| formula | space group | system | theory | density of states within about 0.4 eV of the Fermi energy [states/eV per atom] | spin polarization near E_F [%] | total magnetization of the cell [Bohr magnetons] | maximum local spin moment [Bohr magnetons] |
|---|---|---|---|---|---|---|---|
| Al4Li9 | P-1 | Fe replacing Al (site 2 of 2), site fraction 1/8 | DFT-PBEsol | 0.410 | -21.44 | 2.674 | 2.812 |